## Sr2NbO4 (space group I4/mmm), In substituting for Nb, 1 in 5
BEEF-vdW results
remark: doubtful: it includes the strain energy of another functional's geometry
substitution energy: 2.09 eV